Computed values

substitutional nitrogen (N_O) with additional hydrogen near the a-HfO2/a-In2O3 heterointerface, 2.3 Å into the amorphous In2O3 from interface 1 by HSE06 (remark: one site in one model; a metastable level; the glass itself may hold the carrier; the passivant doesn't stay bonded at the defect; includes a wider rearrangement of the stack; its depth differs with its charge; this method missed its lab check) -> +2/+1 CTL referenced to the VBM of amorphous In2O3 1.68 eV